DFT results

LDA predicts that a two-dimensional structure of lithium chromium bromide (LiCrBr4) has a largest spin moment on one atom of 2.910 μB.
PBEsol predicts that the (100) surface of U2Fe2Sn in P4/mbm (7.2 Å film) (remark: doubtful) has a largest spin moment on one atom of 1.231 μB.
HSE06 gives a two-dimensional structure of monoclinic calcium manganese chloride (CaMnCl4) in P2/m (layer count 1) a largest spin moment on one atom of 4.583 μB.
SOGGA gives an As dopant on a S site (AsS) in monoclinic NaLiH2S2 in C2 (1 out of 8) (remark: doubtful: the result may have an error that comes from the set-up or the analysis) a largest spin moment on one atom of 0.354 μB.
BLYP gives monoclinic calcium vanadium oxide (CaV2O5) in P2_1/m a largest spin moment on one atom of 0.906 μB.
r2SCAN gives a neutral Ga-site vacancy (VGa) (site 6 of 6) in trigonal gallium aluminum phosphide (Ga3AlP4) in P3m1 (48-atom supercell) a largest spin moment on one atom of 0.407 μB.
PBEsol predicts that a Ta dopant on a Mg site (TaMg) in spinel Mg2SiO4 (1 out of 8) (remark: doubtful: two programs disagree under PBEsol) has a largest spin moment on one atom of 0.662 μB.
HISS gives monoclinic strontium iron lead oxide (Sr2FePbO6) in P2_1/c (remark: not the ground state) a largest spin moment on one atom of 3.597 μB.